DFT results

[B3LYP-D4/C-PCM] intermediate IM2 in the Mo-O bond-breaking reaction of HF2⁻(aq) with the MoO3 model cluster MoO2(OH)-OMoO2OH, 1 further explicit water, etchant at 1 mol/L, a path on which the metal first binds the new group; at this point: with the bond whole and a new group other than water on the metal: Mo-O distance (bond to the leaving group) = 1.983 Å
[ωB97X-D3(BJ)] gas-phase reaction MoO2Br2 + CH3CH2OH → MoO2(CH3CH2O)Br + HBr: Mo-O distance (new bond in the first product) = 1.84 Å, Mo-O Mayer bond order (new bond in the first product) = 0.96, Hirshfeld charge on the Mo in the first product = 0.90 e, H-Br distance (new bond in the second product) = 1.42 Å, H-Br Mayer bond order (new bond in the second product) = 0.99
[B3LYP-D4/C-PCM] the third transition state in the aqueous cleavage of the Mo-O bond of MoO2(OH)-OMoO2OH (a cluster model of MoO3) by H2PO4⁻, 3 further explicit waters, etchant at 1 mol/L, a path on which the metal first binds the new group; at this point: Mo-O breaks: Mo-O distance (bond to the leaving group) = 3.142 Å, magnitude of the imaginary frequency = 30 cm-1
[ωB97X-D3(BJ)] transition state of the gas-phase silylation MoO2(acac)2 + SiH2Cl2 → MoO2(SiHCl2)(acac) + Hacac, singlet path; Hacac: acetylacetone (enol), acac: acetylacetonate: Mo-O distance (breaking bond) = 2.05 Å, Mo-O Mayer bond order (breaking bond) = 0.45, H-Si distance (breaking bond) = 2.29 Å, H-Si Mayer bond order (breaking bond) = 0.25, Mo-Si distance (forming bond) = 3.45 Å, Mo-Si Mayer bond order (forming bond) = 0.18
[ωB97X-V] transition state of the gas-phase reaction MoO2(acac)2 + SiH(NH2)3 → MoH(O)2(acac) + Si(NH2)3(OC(CH3)(CHC(O)(CH3))), singlet path; second reactant: a molecular model of a hydride on nitride; surface modeled: silicon nitride; acac: acetylacetonate: Mo-O distance (breaking bond) = 2.23 Å, Mo-O Mayer bond order (breaking bond) = 0.30, Si-H distance (breaking bond) = 1.71 Å, Si-H Mayer bond order (breaking bond) = 0.36, Mo-H distance (forming bond) = 1.79 Å, Mo-H Mayer bond order (forming bond) = 0.57
[B3LYP-D4/C-PCM] TS2 for Mo–O cleavage in MoO2(OH)-OMoO2OH (MoO3 cluster model) by F⁻ in water, 2 further explicit waters, etchant at 1 mol/L, a path on which the metal first binds the new group; at this point: Mo-O breaks and H transfer: Mo-O distance (bond to the leaving group) = 2.583 Å, magnitude of the imaginary frequency = 617 cm-1